First-principles data

Task: estimate the r²SCAN result for substitutional calcium (Ca<sub>Au</sub>) in Au (#225).
Answer: Bader charge of Ca 1.39 e, magnetic moment of Ca 0 μB, relaxation volume 7.1 Å³ and shortest Ca-Au distance 2.96 Å

Task: estimate the r²SCAN result for Ca migration by the vacancy mechanism in ScAl (Pm-3m) (on Sc's site, paired with a vacancy of Sc).
Answer: Bader charge of Ca (in the lowest state) 1.18 e, magnetic moment of Ca (in the lowest state) 0 μB, relaxation volume (in the lowest state) -1.5 Å³, shortest Ca-Al distance (in the lowest state) 3.00 Å and shortest Ca-Sc distance (in the lowest state) 3.31 Å

Task: estimate the r²SCAN result for Ca migration by the vacancy mechanism in Ru2Al3 (I4/mmm) (on Al's site, paired with a vacancy of Al).
Answer: Bader charge of Ca (at the transition state) 1.07 e, magnetic moment of Ca (at the transition state) 0 μB, relaxation volume (at the transition state) 5.2 Å³, shortest Ca-Ru distance (at the transition state) 2.64 Å and shortest Ca-Al distance (at the transition state) 2.71 Å

Task: estimate the r²SCAN result for interstitial Ca in amorphous Zr<sub>2</sub>Al<sub>2</sub>O<sub>7</sub> (q = +2 e, averaged over the simulation cells) (remark: a learned potential made the glass).
Answer: Bader charge of Ca (at the transition state of migration) 1.54 e, net spin moment (at the transition state of migration) 0.0 μB, distance from Ca to its nearest atom (at the transition state of migration) 2.15 Å and strain energy of the glass (at the transition state of migration) 4.78 eV